First-principles data

r2SCAN+D3(BJ) gives Ga2AsPS6Se2 in P1 (remark: doubtful: it includes the strain energy of another functional's geometry) a formation energy of -0.46 eV per atom.

GGA-PBEsol predicts that Ga7As6Sb in R3m has a formation energy of -0.27 eV per atom.

rSCAN gives KNaAl$_{2}$Si$_{2}$ in P4mm, No. 99 (remark: doubtful: it includes the strain energy of another functional's geometry) a formation energy of -0.14 eV per atom.

vdW-DF3-opt1 predicts that Sc$_{4}$Ta$_{4}$Sn$_{3}$Ge in I4mm, No. 107 has a formation energy of -0.45 eV per atom.

r²SCAN gives BaIn$_{2}$Te$_{4}$ in I422, No. 97 a formation energy of -0.97 eV per atom.

PET-OMAD-S (machine-learned potential) predicts that Mg$_{3}$CdZn$_{4}$Se$_{8}$ in P3m1, No. 156 has a formation energy of -0.84 eV per atom.

MS-B86bl gives BaPd$_{2}$ in P6/mmm, No. 191 a formation energy of -0.42 eV per atom.

PET-OMat-S (machine-learned potential) gives KNa$_{2}$N$_{9}$ in C2/m, No. 12 a formation energy of -0.21 eV per atom.

HSE06 predicts that CuSnPTe in R3m, No. 160 has a formation energy of -0.13 eV per atom.

PET-OMat-S (machine-learned potential) predicts that BaNi2As2 in P-3m1 has a formation energy of -0.52 eV per atom.

r2SCAN-L gives Ti3Rh in Fm-3m (remark: not the ground state; doubtful: the cells may be in different spin or electronic states, so their differences needn't come from the stated change) a formation energy of -0.41 eV per atom.

HSE06 predicts that ReNb$_{2}$S$_{2}$Se$_{4}$ in P3m1, No. 156 (remark: doubtful: it includes the strain energy of another functional's geometry) has a formation energy of -0.68 eV per atom.

HSE06 predicts that KGdPo$_{2}$ in P6$_{3}$/mmc, No. 194 has a formation energy of -1.35 eV per atom.

MACE-MPA-0 (machine-learned potential) gives Mg2LaTaO6 in C2/m a formation energy of -3.01 eV per atom.

r2SCAN+rVV10 predicts that ScNiPdIn in F$\bar{4}$3m, No. 216 has a formation energy of -0.66 eV per atom.

SOGGA gives Ba2SrIn2AsP3 in Cm a formation energy of -0.79 eV per atom.

SCAN+rVV10 gives YAg$_{4}$In in F$\bar{4}$3m, No. 216 a formation energy of -0.29 eV per atom.

HSE06 predicts that TaW$_{2}$ in Cmme, No. 67 (remark: doubtful: it includes the strain energy of another functional's geometry) has a formation energy of -0.03 eV per atom.

LDA gives In2SiS in I-42d (remark: doubtful: it includes the strain energy of another functional's geometry) a formation energy of -0.18 eV per atom.

LDA gives Mg$_{2}$BiSbO$_{6}$ in R$\bar{3}$, No. 148 (remark: doubtful: it includes the strain energy of another functional's geometry) a formation energy of -2.26 eV per atom.

WC predicts that BaCaCu$_{2}$Ag$_{2}$ in P$\bar{3}$m1, No. 164 (remark: doubtful: it includes the strain energy of another functional's geometry) has a formation energy of -0.14 eV per atom.

SG4 gives Au$_{2}$PdInSb in P3m1, No. 156 a formation energy of -0.09 eV per atom.

GGA-PBEsol gives CoAl$_{2}$ in P4/mmm, No. 123 a formation energy of -0.43 eV per atom.

GGA-PBEsol gives Hf$_{2}$Nb$_{2}$CN$_{3}$ in P4mm, No. 99 a formation energy of -1.39 eV per atom.

optB88-vdW predicts that Ba$_{3}$Sn$_{2}$O$_{7}$ in Cmmm, No. 65 (remark: doubtful: it includes the strain energy of another functional's geometry) has a formation energy of -2.54 eV per atom.

LDA predicts that MoVTe$_{4}$ in P$\bar{6}$m2, No. 187 (remark: doubtful: it includes the strain energy of another functional's geometry) has a formation energy of -0.28 eV per atom.

optB88-vdW predicts that YAlCl$_{6}$ in C2, No. 5 has a formation energy of -2.19 eV per atom.

r2SCAN+SOC predicts that Zr$_{5}$MoN$_{6}$ in P$\bar{6}$m2, No. 187 has a formation energy of -1.57 eV per atom.

HSE06 predicts that CsGaH$_{4}$ in F$\bar{4}$3m, No. 216 has a formation energy of -0.23 eV per atom.

GGA-PBEsol gives CuAu-ordered copper aluminum selenide a formation energy of -0.59 eV per atom.

PET-OMat-S (machine-learned potential) predicts that In$_{2}$Al$_{4}$AsSb$_{5}$ in P3m1, No. 156 has a formation energy of -0.14 eV per atom.

PET-MAD-S 1.6 (machine-learned potential) predicts that Ca$_{3}$In$_{2}$Sn in Cmmm, No. 65 has a formation energy of -0.61 eV per atom.